{"compound": "Pt(111) with one Pt atom 2.3 Å below the surface replaced by Zr", "method": "rev-vdW-DF2", "vertical position of Zr above the clean surface's outermost atoms [Å]": -2.15, "off-centre displacement of the zirconium atom [Å]": 0.16, "closest zirconium–platinum contact distance [Å]": 2.75, "AIM atomic charge q_Zr [e]": 1.83, "greatest distance moved by a host atom [Å]": 0.09}